When SiH2SiH2/Mo3Si(110) (Si-terminated) is calculated with r²SCAN+rVV10//rev-vdW-DF2 (remark: the same calculation in rev-vdW-DF2 missed its lab check), the energy of formation from SiH4(g) and H2(g) is -2.02 eV.